Computed values

| Crystal | Space group | Functional | Bulk modulus B_0 [GPa] |
|---|---|---|---|
| BiSnAg | #107 | LDA | 70 |
| Hg₂CdS₃ | #9 | SevenNet-0 (machine-learned potential) | 47 |